Relaxed structures from a DFT study of Sr on In's site in In3AlAs4 (P-43m)

They can include metastable forms and reference structures, such as a clean host or a free molecule. Learned potentials proposed many of the starting structures, and made any amorphous part.

A periodic cell (Al6As24In17Sr, charge -1), relaxed in r2SCAN+rVV10:
48
Lattice="-5.9727 -5.9727 5.9727 -5.9727 5.9727 5.9727 -5.9727 0 -11.9455" pbc="T T T"
In -8.963 -0.065 -8.936
As -7.49 1.231 -7.252
In -8.96 -3.038 -5.975
In -8.964 2.933 -5.968
Al -6.022 -0.096 -5.889
As -10.452 -4.713 -4.672
As -7.441 -1.503 -4.456
As -10.537 1.43 -4.528
As -4.546 1.397 -4.54
Sr -11.958 -2.929 -2.957
In -8.936 0.046 -2.954
In -2.986 -0.017 -2.989
In -11.947 2.99 -2.982
In -5.997 -2.978 -2.879
As -4.534 -1.416 -1.394
As -13.356 1.427 -1.439
As -7.353 1.468 -1.422
As -10.525 4.534 -1.41
As -10.383 -1.231 -1.23
Al -5.956 0.016 0.016
In -8.968 2.972 -0.005
In -8.953 -2.961 0.051
Al -11.915 0.079 0.078
As -13.352 -1.455 1.406
As -4.483 1.416 1.411
As -7.407 4.555 1.394
As -7.378 -1.411 1.464
As -10.528 1.512 1.515
In -5.939 3.001 2.881
In -11.92 -2.979 2.96
In -5.988 -2.986 3.01
In -14.93 -0.056 2.953
In -8.954 0.028 2.985
As -7.396 -4.579 4.534
As -10.531 -1.406 4.509
As -7.382 1.515 4.454
As -4.495 4.481 4.459
As -4.565 -1.457 4.563
As -13.429 1.413 4.56
In -8.956 -2.962 5.915
Al -5.997 0.08 5.893
Al -5.92 5.887 5.894
Al -11.96 0.013 5.957
In -8.945 2.973 5.972
As -7.511 -1.247 7.201
As -10.554 1.463 7.391
As -7.387 4.531 7.38
In -8.966 0.04 8.915

A periodic cell (Al6As24In17Sr, charge +1), relaxed in r2SCAN+rVV10:
48
Lattice="-5.9727 -5.9727 5.9727 -5.9727 5.9727 5.9727 -5.9727 0 -11.9455" pbc="T T T"
As -7.373 -1.391 -10.533
As -7.76 0.673 -6.651
In -9.149 -3.033 -5.978
Al -5.531 -0.046 -5.924
In -9.091 2.949 -5.758
As -7.592 -1.122 -4.881
As -10.621 -4.523 -4.45
As -10.7 1.454 -4.437
In -2.876 -0.001 -2.993
In -9.052 0.053 -2.959
In -12.069 3.042 -2.883
Sr -12.617 -3.296 -2.579
As -16.381 -1.472 -1.476
As -10.575 -1.43 -1.497
As -7.347 1.401 -1.468
As -10.359 4.501 -1.522
As -4.51 -1.352 -1.449
As -13.473 1.45 -1.388
In -8.939 -2.838 -0.069
Al -11.918 0.032 -0.079
Al -17.793 -0.005 -0.017
Al -5.909 0.056 0.025
In -8.847 2.981 -0.046
As -10.507 1.49 1.337
As -13.296 -1.459 1.356
As -7.372 -1.364 1.406
As -4.428 1.476 1.447
As -7.343 4.573 1.374
As -10.333 -4.457 1.468
In -14.883 0.019 2.824
In -6.063 -3.039 2.924
In -8.972 0.039 2.943
In -5.927 3.026 2.932
In -11.92 -2.998 2.964
In -3.099 -0.206 3.01
In -11.765 2.888 3.108
As -7.425 1.526 4.445
As -4.726 -1.494 4.531
As -10.511 -1.41 4.489
As -13.43 1.461 4.49
As -7.363 -4.574 4.569
In -8.891 -2.896 5.931
Al -11.922 0.046 5.9
Al -6.055 0.1 5.894
In -8.938 3.019 5.963
As -7.336 -1.349 7.321
As -10.526 1.468 7.353
In -8.926 0.03 8.85

A periodic cell (Al6As24In17Sr, charge +3), relaxed in r2SCAN+rVV10:
48
Lattice="-5.9727 -5.9727 5.9727 -5.9727 5.9727 5.9727 -5.9727 0 -11.9455" pbc="T T T"
In -8.996 -0.169 -8.912
As -7.656 0.991 -6.932
Al -11.837 0.105 -6.074
Al -5.703 -0.047 -5.884
In -8.971 -2.911 -5.802
In -9.053 2.926 -5.766
As -7.238 -1.422 -4.551
As -13.31 4.512 -4.491
As -10.565 1.352 -4.389
As -10.471 -3.93 -3.89
Sr -13.225 -2.989 -2.974
In -8.892 -0.156 -2.999
In -2.946 0.004 -3.02
In -6.005 2.921 -3.015
In -11.91 2.998 -2.874
As -10.459 -2.057 -2.035
As -10.393 4.546 -1.452
As -16.384 -1.454 -1.42
As -4.471 -1.401 -1.447
As -7.385 1.35 -1.448
As -13.445 1.493 -1.372
In -8.87 -3.006 -0.151
In -8.866 2.972 -0.05
Al -5.888 0.017 -0.005
Al -12.145 0.138 0.156
As -7.417 -1.379 1.33
As -10.449 1.404 1.349
As -10.393 -4.448 1.428
As -7.362 4.548 1.413
As -13.427 -1.429 1.473
As -4.421 1.446 1.473
In -6.039 -2.939 2.881
In -8.946 -0.024 2.944
In -5.941 3.017 2.939
In -11.848 2.943 3.001
In -14.884 0.145 3.051
As -10.551 -1.443 4.449
As -7.337 -4.52 4.513
As -7.38 1.457 4.463
As -4.593 -1.53 4.563
As -13.209 1.385 4.578
In -9.01 -3 5.811
Al -6.106 5.81 5.823
In -8.898 3.008 5.925
Al -11.856 -0.037 5.989
As -7.722 -0.997 6.983
As -10.527 1.524 7.355
In -9.04 0.19 8.962

A periodic cell (Al6As24In17Sr, atomic moments summing to 0.6 μB), relaxed in r2SCAN+rVV10 with forces of up to 0.10 eV/Å left:
48
Lattice="-5.9727 -5.9727 5.9727 -5.9727 5.9727 5.9727 -5.9727 0 -11.9455" pbc="T T T"
In -8.948 -0.041 -8.968
As -7.406 1.326 -7.396
In -9.028 -3.105 -5.988
Al -6.053 -0.082 -5.966
In -8.978 2.87 -6.019
As -10.617 -4.604 -4.578
As -7.454 -1.533 -4.537
As -10.572 1.395 -4.541
As -4.607 1.371 -4.536
In -3.001 -0.03 -3.001
In -8.861 0.087 -3.046
In -11.963 2.987 -2.986
In -6.002 -2.944 -2.889
Sr -11.711 -2.612 -2.713
As -13.389 1.388 -1.476
As -4.537 -1.418 -1.392
As -7.339 1.49 -1.439
As -10.529 4.524 -1.43
As -10.055 -0.976 -0.92
Al -5.968 0.01 0.008
In -8.971 2.975 -0.019
In -8.895 -3.12 0.1
Al -12.003 0.124 0.127
As -13.406 -1.473 1.378
As -4.528 1.414 1.423
As -7.42 4.543 1.394
As -7.382 -1.43 1.457
As -10.526 1.517 1.516
In -15.008 -0.038 2.892
In -5.951 3.015 2.918
In -5.961 -2.999 3.009
In -11.916 -2.928 2.952
In -8.951 0.014 2.987
As -7.407 -4.587 4.507
As -10.508 -1.417 4.524
As -4.541 -1.445 4.541
As -13.418 1.369 4.491
As -7.388 1.485 4.468
As -4.511 4.499 4.5
In -8.965 -3.025 5.922
Al -11.967 -0.013 5.943
Al -6.031 0.011 5.894
Al -5.966 5.905 5.916
In -8.962 2.942 5.965
As -7.465 -1.39 7.243
As -10.56 1.429 7.376
As -7.411 4.505 7.369
In -8.976 -0.036 8.865

A periodic cell (Al6As24In17Sr, charge +2, atomic moments summing to 0.5 μB), relaxed in r2SCAN+rVV10:
48
Lattice="-5.9727 -5.9727 5.9727 -5.9727 5.9727 5.9727 -5.9727 0 -11.9455" pbc="T T T"
As -7.749 0.679 -6.665
In -9.159 -3.031 -5.952
Al -5.526 -0.05 -5.932
In -9.059 2.925 -5.717
As -7.588 -1.122 -4.885
As -13.333 4.574 -4.558
As -10.659 -4.487 -4.416
As -10.686 1.449 -4.406
In -2.889 -0.011 -3.014
In -9.029 0.039 -2.949
In -12.061 3.053 -2.867
Sr -12.763 -3.225 -2.627
As -10.61 -1.438 -1.532
As -7.334 1.395 -1.464
As -10.342 4.497 -1.516
As -16.364 -1.496 -1.431
As -4.499 -1.36 -1.449
As -13.454 1.473 -1.35
In -8.967 -2.866 -0.101
Al -11.907 0.026 -0.068
Al -17.781 -0.008 0.01
Al -5.906 0.038 0.02
In -8.83 2.974 -0.045
As -10.492 1.488 1.339
As -13.29 -1.442 1.379
As -7.397 -1.373 1.372
As -7.33 4.567 1.381
As -10.347 -4.455 1.467
As -4.438 1.448 1.473
In -14.901 0.037 2.831
In -6.081 -3.029 2.892
In -8.956 0.042 2.933
In -5.913 3.037 2.94
In -11.911 -2.994 2.979
In -3.079 -0.225 3.015
In -11.755 2.88 3.112
As -7.324 -4.612 4.533
As -4.718 -1.515 4.515
As -10.475 -1.406 4.505
As -13.416 1.452 4.492
As -7.41 1.518 4.451
In -8.909 -3.032 5.882
Al -11.914 0.038 5.911
Al -5.96 0.132 5.861
In -8.916 3.024 5.957
As -7.505 -1.209 7.185
As -10.511 1.477 7.346
In -8.971 0.091 8.95

A periodic cell (Al6As24In17Sr, atomic moments summing to 0.6 μB), relaxed in r2SCAN+rVV10:
48
Lattice="-5.9727 -5.9727 5.9727 -5.9727 5.9727 5.9727 -5.9727 0 -11.9455" pbc="T T T"
In -8.929 -0.036 -8.983
As -7.399 1.333 -7.402
In -8.998 -3.08 -6.02
Al -6.055 -0.073 -5.966
In -8.95 2.896 -6.031
As -10.546 -4.683 -4.681
As -10.543 1.416 -4.564
As -4.588 1.381 -4.555
As -7.445 -1.532 -4.528
In -8.855 0.109 -3.059
In -2.987 -0.024 -3.021
In -11.936 2.987 -2.998
In -5.989 -2.955 -2.891
Sr -11.513 -2.78 -2.729
As -13.371 1.403 -1.488
As -4.52 -1.418 -1.409
As -7.329 1.492 -1.438
As -10.523 4.531 -1.429
As -10.074 -0.95 -0.945
Al -5.948 0.009 -0.006
In -8.963 2.982 -0.018
In -8.874 -3.07 0.111
Al -12.01 0.125 0.117
As -13.367 -1.485 1.39
As -4.496 1.411 1.396
As -7.397 4.531 1.398
As -7.34 -1.425 1.471
As -10.517 1.51 1.509
In -14.979 -0.061 2.888
In -5.933 2.972 2.909
In -5.927 -3.02 3.006
In -11.874 -2.939 2.974
In -8.939 0.013 2.981
As -7.399 -4.585 4.497
As -10.472 -1.415 4.546
As -4.526 -1.437 4.527
As -13.425 1.379 4.497
As -7.375 1.466 4.48
As -4.492 4.479 4.46
Al -11.959 -0.012 5.944
Al -6.01 0 5.912
Al -5.963 5.866 5.861
In -8.898 -2.996 5.958
In -8.948 2.946 5.957
As -7.354 -1.433 7.332
As -10.527 1.414 7.369
As -7.393 4.503 7.359
In -8.933 -0.049 8.857

A periodic cell (Al6As24In17Sr, atomic moments summing to 0.5 μB), relaxed in r2SCAN+rVV10 with forces of up to 0.12 eV/Å left:
48
Lattice="-5.9727 -5.9727 5.9727 -5.9727 5.9727 5.9727 -5.9727 0 -11.9455" pbc="T T T"
In -8.931 0.003 -8.965
As -7.366 1.395 -7.431
In -8.977 -3.035 -6.066
Al -6.088 -0.044 -5.961
In -8.946 2.92 -6.047
As -10.423 -4.81 -4.814
As -13.321 -1.44 -4.581
As -10.54 1.43 -4.588
As -7.485 -1.497 -4.514
As -4.601 1.379 -4.543
In -3.005 -0.022 -3.008
In -8.914 0.118 -3.019
In -11.936 2.996 -3.031
Sr -11.364 -2.89 -2.895
In -6.015 -2.944 -2.907
As -13.368 1.417 -1.504
As -4.549 -1.417 -1.409
As -7.369 1.491 -1.422
As -10.564 4.536 -1.417
As -10.197 -1.009 -0.999
Al -5.978 0.006 -0.004
In -8.998 2.986 -0.004
In -8.927 -3.039 0.114
Al -12.036 0.127 0.12
As -13.377 -1.489 1.409
As -4.509 1.405 1.382
As -7.424 4.535 1.402
As -7.376 -1.422 1.472
As -10.547 1.51 1.516
In -14.962 -0.092 2.942
In -5.959 2.952 2.889
In -11.893 -2.957 2.989
In -5.943 -3.01 2.997
In -8.971 0.014 2.989
As -4.521 4.462 4.433
As -7.421 -4.564 4.498
As -4.551 -1.412 4.522
As -13.45 1.41 4.515
As -7.404 1.469 4.484
As -10.502 -1.413 4.556
Al -6.014 5.84 5.825
Al -6.039 0.01 5.925
In -8.914 -2.972 5.972
Al -11.985 -0.003 5.952
In -8.978 2.953 5.959
As -10.54 1.41 7.378
As -7.424 4.516 7.362
In -8.942 -0.05 8.873

A periodic cell (Al6As24In17Sr, charge -1), relaxed in r2SCAN+rVV10:
48
Lattice="-5.9727 -5.9727 5.9727 -5.9727 5.9727 5.9727 -5.9727 0 -11.9455" pbc="T T T"
In -8.926 -0.054 -8.958
As -10.488 -1.445 -7.385
As -7.439 1.25 -7.293
In -8.956 -3.06 -5.966
In -8.938 2.913 -5.98
Al -6.005 -0.093 -5.903
As -10.503 -4.66 -4.626
As -13.336 4.521 -4.575
As -7.422 -1.506 -4.469
As -10.522 1.427 -4.53
As -4.544 1.403 -4.539
In -2.969 -0.012 -3.003
In -8.89 0.065 -2.974
In -11.927 2.994 -2.973
In -5.976 -2.95 -2.862
Sr -11.893 -2.803 -2.866
As -16.406 -1.474 -1.503
As -4.504 -1.401 -1.384
As -13.343 1.418 -1.444
As -7.315 1.486 -1.432
As -10.497 4.535 -1.411
As -10.262 -1.152 -1.149
Al -5.937 0.024 0.019
In -8.949 2.962 -0.008
In -8.913 -2.987 0.068
Al -11.895 0.094 0.088
As -13.344 -1.445 1.393
As -4.471 1.427 1.416
As -7.389 4.555 1.385
As -7.343 -1.42 1.47
As -10.518 1.533 1.532
In -14.934 -0.041 2.931
In -5.913 3.026 2.892
In -5.945 -2.976 3.022
In -11.897 -2.944 2.961
In -8.926 0.033 2.968
As -7.352 1.515 4.446
As -7.37 -4.582 4.52
As -10.491 -1.395 4.51
As -13.41 1.409 4.545
In -8.934 -2.982 5.906
Al -11.94 0.013 5.948
Al -5.971 0.074 5.88
Al -5.9 5.896 5.899
In -8.922 2.962 5.964
As -7.477 -1.273 7.183
As -10.535 1.463 7.384
In -8.936 0.029 8.884

A periodic cell (Al6As24In17Sr, charge -1), relaxed in r2SCAN+rVV10 with forces of up to 0.27 eV/Å left:
48
Lattice="-5.9727 -5.9727 5.9727 -5.9727 5.9727 5.9727 -5.9727 0 -11.9455" pbc="T T T"
As -7.533 1.217 -7.232
In -8.978 -3.022 -5.968
Al -6.006 -0.097 -5.886
In -9.005 2.949 -5.948
As -10.443 -4.705 -4.662
As -4.535 1.398 -4.55
As -7.437 -1.502 -4.458
As -10.567 1.433 -4.52
In -8.956 0.034 -2.976
In -2.984 -0.026 -2.993
In -11.967 2.997 -2.979
Sr -12.014 -2.981 -2.922
In -6.011 -2.981 -2.887
As -4.543 -1.415 -1.401
As -13.371 1.441 -1.434
As -7.363 1.467 -1.45
As -10.527 4.536 -1.416
As -10.397 -1.238 -1.255
In -8.953 -2.959 0.034
Al -5.965 0.029 -0.003
In -8.969 2.957 -0.015
Al -11.916 0.08 0.06
As -13.351 -1.458 1.391
As -7.384 -1.401 1.449
As -4.495 1.419 1.407
As -7.412 4.549 1.383
As -10.536 1.51 1.509
In -11.921 -2.981 2.941
In -5.95 3.002 2.885
In -6.009 -2.982 3
In -14.923 -0.065 2.955
In -3.038 -0.092 3.002
In -8.964 0.021 2.98
As -7.408 -4.575 4.535
As -10.538 -1.412 4.503
As -7.397 1.514 4.452
As -4.522 4.491 4.468
As -4.604 -1.465 4.575
As -13.425 1.405 4.562
In -8.962 -2.962 5.917
Al -6.028 0.078 5.907
Al -5.929 5.912 5.913
Al -11.956 0.013 5.959
In -8.955 2.977 5.966
As -7.518 -1.251 7.223
As -10.559 1.468 7.396
As -7.401 4.544 7.383
In -8.978 0.044 8.932

A periodic cell (Al6As24In17Sr, charge -1), relaxed in r2SCAN+rVV10 with forces of up to 0.16 eV/Å left:
48
Lattice="-5.9727 -5.9727 5.9727 -5.9727 5.9727 5.9727 -5.9727 0 -11.9455" pbc="T T T"
As -10.527 -1.461 -7.376
As -7.493 1.254 -7.294
In -8.965 -3.058 -5.976
In -8.976 2.923 -5.981
Al -6.037 -0.075 -5.92
As -10.495 -4.678 -4.648
As -4.557 1.402 -4.553
As -7.436 -1.501 -4.477
As -10.549 1.424 -4.529
In -2.992 -0.026 -3.011
In -8.908 0.065 -2.987
In -11.959 2.983 -2.98
In -6 -2.961 -2.878
Sr -11.866 -2.84 -2.859
As -13.367 1.408 -1.452
As -4.533 -1.408 -1.392
As -7.339 1.486 -1.438
As -10.537 4.538 -1.422
As -10.286 -1.154 -1.152
Al -5.956 0.023 0.014
In -8.983 2.96 -0.018
In -8.916 -2.991 0.073
Al -11.936 0.091 0.088
As -13.362 -1.46 1.394
As -4.497 1.421 1.415
As -7.412 4.542 1.383
As -7.353 -1.423 1.475
As -10.542 1.522 1.527
In -14.952 -0.056 2.932
In -5.951 2.997 2.901
In -11.912 -2.957 2.957
In -5.971 -2.996 3.026
In -2.995 -0.064 2.992
In -8.953 0.013 2.968
As -7.407 -4.588 4.525
As -10.52 -1.405 4.511
As -13.431 1.402 4.544
As -7.386 1.493 4.461
As -4.517 4.491 4.473
In -8.959 -2.986 5.915
Al -6.009 0.05 5.906
Al -5.939 5.902 5.91
Al -11.961 0.008 5.952
In -8.951 2.961 5.962
As -7.501 -1.301 7.216
As -10.554 1.454 7.39
As -7.396 4.524 7.379
In -8.973 0.004 8.896

A periodic cell (Al6As24In17Sr, atomic moments summing to 0.5 μB), relaxed in r2SCAN+rVV10:
48
Lattice="-5.9727 -5.9727 5.9727 -5.9727 5.9727 5.9727 -5.9727 0 -11.9455" pbc="T T T"
As -7.82 0.938 -6.935
In -9.007 -3.023 -5.935
In -9.051 3.045 -5.861
Al -5.904 -0.137 -5.839
As -4.52 1.449 -4.556
As -13.317 4.536 -4.591
As -10.58 -4.555 -4.545
As -7.421 -1.513 -4.462
As -10.57 1.435 -4.487
In -8.954 0.005 -2.968
In -2.973 -0.002 -3.017
In -11.992 2.997 -2.929
Sr -12.408 -3.13 -2.703
As -4.525 -1.401 -1.432
As -10.493 -1.349 -1.392
As -13.404 1.428 -1.406
As -7.378 1.447 -1.439
As -10.492 4.551 -1.447
Al -17.833 -0.007 -0.06
In -8.952 -2.919 -0.02
Al -5.941 0.028 -0.009
Al -11.879 0.062 0.008
In -8.94 2.995 -0.018
As -13.328 -1.412 1.409
As -7.367 -1.403 1.419
As -4.483 1.477 1.387
As -7.384 4.564 1.39
As -10.501 1.495 1.455
In -3.048 -0.122 2.893
In -14.944 0.022 2.911
In -8.941 0.021 2.946
In -5.946 3.015 2.918
In -11.936 -2.986 2.972
In -5.998 -3.008 2.961
In -11.939 2.953 3.077
As -7.393 -4.568 4.52
As -4.577 -1.472 4.534
As -10.513 -1.402 4.491
As -7.388 1.5 4.453
As -13.417 1.41 4.555
In -8.912 -2.92 5.899
Al -11.937 0.013 5.942
Al -5.963 0.094 5.871
In -8.936 3.001 5.938
As -7.382 -1.296 7.233
As -10.519 1.467 7.357
In -8.914 0.05 8.854
As -10.45 -1.431 10.422

A periodic cell (Al12As48In35Sr, charge +1), relaxed in r2SCAN+rVV10:
96
Lattice="5.9727 11.9455 5.9727 5.9727 5.9727 -11.9455 -5.9727 11.9455 -5.9727" pbc="T T T"
Al 0.01 17.911 -17.893
As 1.305 19.363 -16.438
As 4.493 13.351 -13.357
As 1.546 16.428 -13.421
As 4.506 19.343 -13.357
As 4.502 25.292 -13.348
In 3 21.001 -11.971
In 2.996 9.014 -11.913
Al 5.946 11.96 -11.949
In 3.021 14.907 -11.893
Al 5.939 17.923 -11.927
Al 5.95 23.892 -11.918
Al 0.387 17.834 -11.842
As -1.667 16.796 -10.814
As 4.572 10.558 -10.535
As 1.358 13.384 -10.534
As 7.385 13.36 -10.502
As 4.562 16.468 -10.472
As 7.352 19.327 -10.476
As 4.546 22.477 -10.472
As 7.367 25.32 -10.482
As 1.558 19.406 -10.43
In 3.002 11.952 -9.008
In 8.891 11.908 -8.911
In 5.981 14.902 -8.913
In 3.077 17.926 -8.897
In 8.925 17.91 -8.924
In 5.94 20.892 -8.924
In 2.942 23.876 -8.944
In 8.888 23.874 -8.918
In 5.936 26.858 -8.911
In 0.107 14.782 -8.769
Sr 5.358 8.578 -8.53
As 1.481 10.465 -7.41
As 7.32 10.477 -7.409
As -1.512 13.344 -7.351
As 4.519 13.356 -7.379
As 1.396 16.549 -7.398
As 7.391 16.474 -7.351
As 10.47 19.323 -7.352
As 1.4 22.442 -7.373
As 7.34 22.448 -7.355
As 4.493 25.305 -7.369
As 4.576 19.347 -7.3
As 4.139 6.629 -6.617
Al 0.031 11.916 -5.982
Al 6.005 11.926 -5.974
In 2.962 14.924 -5.98
In -3.075 14.904 -5.876
In 8.944 14.908 -5.932
Al -0.078 17.905 -5.933
Al 6.01 17.904 -5.892
In 2.944 20.883 -5.933
Al 5.893 23.853 -5.944
In 2.822 8.899 -5.736
As -1.452 10.538 -4.583
As 4.54 10.483 -4.544
As 1.408 13.372 -4.544
As 7.356 13.372 -4.506
As -1.478 16.468 -4.508
As 4.488 16.499 -4.539
As 10.503 16.482 -4.495
As 1.373 19.322 -4.53
As 4.508 22.427 -4.491
As 1.207 7.383 -4.409
As 7.457 19.351 -4.449
In -2.993 12.011 -3.068
In 5.946 8.935 -2.957
In 2.935 11.899 -2.995
In 5.809 14.838 -3.007
In -0.031 14.915 -2.966
In 2.927 17.904 -2.964
In -0.063 20.87 -2.974
In 2.929 23.845 -2.959
In 2.864 6.024 -2.908
In -0.15 9.03 -2.907
In 8.803 17.684 -2.904
In 5.943 20.868 -2.935
As 1.39 4.501 -1.398
As 4.501 7.398 -1.408
As 1.38 10.514 -1.405
As 4.455 13.305 -1.395
As 7.17 16.367 -1.389
As 1.388 16.474 -1.403
As 4.478 19.332 -1.402
As 1.365 22.418 -1.42
In 2.942 8.961 0.026
Al 5.929 11.911 0.022
In 2.921 14.899 0.023
In 8.821 14.861 -0.032
In 2.935 20.902 0.023
Al 5.844 17.887 0.051
As 4.5 10.507 1.454
As 7.338 13.341 1.48
As 4.457 16.447 1.479
In 5.903 14.906 3.03

A periodic cell (Al12As48In35Sr, atomic moments summing to 0.6 μB), relaxed in r2SCAN+rVV10:
96
Lattice="5.9727 11.9455 5.9727 5.9727 5.9727 -11.9455 -5.9727 11.9455 -5.9727" pbc="T T T"
In 2.98 11.958 -14.928
In -0.004 14.949 -14.928
As 1.412 16.511 -13.364
As 4.511 19.341 -13.403
Al 5.903 11.956 -11.971
In 2.969 14.944 -11.952
In 3.031 8.976 -11.912
Al 0.005 11.949 -11.94
Al -0.074 17.886 -11.922
Al 5.948 17.926 -11.944
In 3.075 20.87 -11.826
As 4.572 10.543 -10.53
As 1.423 13.388 -10.519
As 7.364 13.388 -10.534
As -1.437 16.459 -10.461
As 4.531 16.495 -10.514
As 1.397 19.34 -10.513
As 7.378 19.352 -10.517
As 7.4 25.335 -10.514
As 4.601 22.493 -10.444
In 0.016 8.965 -8.952
In 2.995 11.935 -9.01
In -2.97 11.957 -8.972
In 2.982 17.931 -8.953
In 2.999 5.99 -8.938
In 0.018 14.925 -8.944
In 5.967 14.947 -8.943
In 6.014 20.904 -8.903
In 2.985 23.918 -8.929
Sr 6.386 9.138 -8.71
As 1.455 10.521 -7.403
As -1.396 13.362 -7.413
As 4.528 13.378 -7.404
As 1.431 16.495 -7.395
As 7.4 16.502 -7.396
As 4.549 19.345 -7.39
As 1.428 22.47 -7.39
As 7.429 22.472 -7.37
As 4.552 25.338 -7.384
As 4.525 7.354 -7.348
As 7.807 10.985 -6.947
In 2.983 2.996 -5.956
In 2.976 8.914 -5.976
In -2.981 8.961 -5.98
Al 0.018 11.938 -5.98
In -3.007 14.884 -6.02
In 2.989 14.943 -5.963
In 8.955 14.954 -5.957
Al -0.018 17.909 -5.985
Al 5.983 17.925 -5.954
In 2.992 20.907 -5.971
Al -0.008 5.989 -5.945
Al 5.923 12.078 -5.837
As -4.525 13.254 -4.685
As -1.405 10.51 -4.56
As -1.457 16.466 -4.564
As 1.425 19.327 -4.572
As 1.408 7.414 -4.512
As 4.523 10.516 -4.542
As 1.422 13.385 -4.541
As 4.544 16.503 -4.533
As 10.517 16.501 -4.546
As 7.417 19.355 -4.539
As 4.554 22.46 -4.546
As 7.4 13.472 -4.445
In -0.007 2.99 -2.979
In 2.968 5.974 -2.979
In -0.003 8.983 -2.978
In 5.968 8.977 -2.977
In -3.012 11.916 -3.047
In 2.978 11.959 -2.981
In -0.007 14.944 -2.983
In 2.983 17.933 -2.985
In 0.031 20.918 -3.04
In 5.947 15.003 -2.902
As -1.444 7.444 -1.451
As 1.452 22.433 -1.48
As 1.41 4.557 -1.421
As 4.532 7.409 -1.43
As 1.417 10.54 -1.42
As 4.529 13.38 -1.413
As 1.426 16.496 -1.428
As 7.408 16.527 -1.387
As 4.55 19.35 -1.428
As -1.379 19.413 -1.416
Al 0.004 23.829 -0.07
In 2.973 8.969 -0.005
Al 5.969 11.953 0.006
In 2.974 14.936 0.015
Al 0.014 17.928 0.001
As 4.534 10.525 1.419
As 7.395 13.378 1.433
As 4.534 16.495 1.436
In 3.063 6.091 2.928
In 2.978 11.956 2.978
As 4.536 13.367 4.536

A periodic cell (Al12As48In35Sr, charge -1), relaxed in r2SCAN+rVV10:
96
Lattice="5.9727 11.9455 5.9727 5.9727 5.9727 -11.9455 -5.9727 11.9455 -5.9727" pbc="T T T"
In 2.976 11.967 -14.919
In -0.002 14.944 -14.922
As 1.427 16.508 -13.369
As 4.524 19.348 -13.37
Al 0 11.943 -11.938
In 2.978 14.941 -11.946
Al -0.038 17.85 -11.878
Al 5.954 17.917 -11.941
In 3.015 20.925 -11.895
Al 5.978 23.894 -11.937
As 4.452 10.66 -10.66
As 1.404 13.404 -10.523
As 7.388 13.375 -10.524
As 4.535 16.491 -10.505
As 1.418 19.345 -10.516
As 7.379 19.345 -10.512
As 4.574 22.476 -10.475
As -1.447 16.448 -10.441
In -2.964 11.963 -8.963
In 2.981 11.984 -8.99
In 2.982 17.93 -8.952
In 8.954 17.924 -8.957
In 2.984 23.913 -8.956
In 0.017 8.958 -8.948
Sr 6.027 9.032 -8.867
In 0.013 14.923 -8.928
In 5.969 14.926 -8.95
In 5.976 20.904 -8.935
As 1.471 10.512 -7.406
As -1.386 13.358 -7.4
As 4.555 13.369 -7.381
As 1.44 16.493 -7.391
As 7.402 16.489 -7.4
As 4.553 19.337 -7.386
As 1.431 22.469 -7.403
As 7.387 22.473 -7.408
As 4.546 25.328 -7.387
As 4.456 7.243 -7.245
As 7.585 10.76 -7.171
In 2.984 2.987 -5.954
In -2.98 8.962 -5.979
Al 0.029 11.926 -5.979
In -2.981 14.89 -5.994
In 2.997 14.929 -5.965
In 8.963 14.932 -5.961
Al -0.014 17.893 -5.971
Al 5.983 17.909 -5.953
In 2.99 20.902 -5.977
In 8.956 20.921 -5.991
Al -0.011 5.979 -5.933
In 2.981 8.917 -5.937
Al 6.013 12.022 -5.878
As -4.493 13.25 -4.683
As -1.41 10.521 -4.562
As 1.424 19.331 -4.572
As 1.395 7.413 -4.5
As 4.543 10.529 -4.539
As 1.424 13.382 -4.542
As 7.387 13.472 -4.454
As -1.46 16.488 -4.539
As 4.536 16.5 -4.527
As 10.516 16.499 -4.543
As 7.414 19.349 -4.541
As 4.549 22.456 -4.541
In -0.006 2.986 -2.974
In 2.972 5.979 -2.968
In -0.006 9.002 -2.987
In 5.97 8.961 -2.984
In -2.988 11.942 -3.023
In 2.984 11.952 -2.982
In -0.019 14.931 -2.984
In 2.979 17.932 -2.981
In 8.944 17.899 -2.955
In 0.023 20.905 -3.027
In 5.936 14.976 -2.907
As -1.434 7.463 -1.463
As 1.455 22.431 -1.491
As 1.423 4.548 -1.419
As 4.547 7.403 -1.42
As 1.427 10.537 -1.419
As 4.525 13.368 -1.399
As 1.421 16.493 -1.432
As 7.378 16.501 -1.38
As 4.553 19.344 -1.421
As -1.376 19.397 -1.422
Al -0.038 6.017 -0.05
Al 0.03 23.827 -0.054
In 2.973 8.954 0
Al 5.971 11.937 0.009
In 2.966 14.931 0.016
As 4.529 10.518 1.423
As 7.392 13.372 1.433
As 4.521 16.491 1.448
As 1.425 19.364 1.427
In 3.023 6.04 3.011
As 4.546 13.361 4.548
